## TlGdI4 (space group P-1)
r2SCAN+rVV10 results
magnetisation: 0.35 T

## TiNiB<sub>3</sub> (space group No. 63)
r²SCAN results
magnetisation: 0.091 T
spin polarisation at Fermi level: 20 %

## UIn2CaTe4 (space group P2/m, #10)
r2SCAN+rVV10 results
magnetisation: 0.096 T
spin polarisation at Fermi level: 72 %

## C15 NpFe<sub>2</sub> (space group No. 227)
r²SCAN results
magnetisation: 0.016 T
spin polarisation at Fermi level: -84 %
observed: saturation moment per atom 0.867 μB (cubic Laves phase (MgCu2 type), magnetization)

## NbCo<sub>4</sub>In (space group No. 216)
r²SCAN results
magnetisation: 0.89 T
spin polarisation at Fermi level: -88 %

## Sc<sub>5</sub>Ga<sub>3</sub>Al (space group No. 193)
r²SCAN results
magnetisation: 0.045 T
spin polarisation at Fermi level: 15 %

## Na<sub>3</sub>GdI<sub>2</sub>Br<sub>4</sub> (space group No. 5)
r2SCAN+rVV10 results
magnetisation: 0.25 T

## barium cobalt arsenate (BaCo<sub>2</sub>(AsO<sub>4</sub>)<sub>2</sub>) (space group No. 148)
r2SCAN+U results
magnetisation: 0.41 T